Computed values

r²SCAN predicts that LuAg2Si2 [I4/mmm] has an average volume per atom of 17.9 Å^3/atom.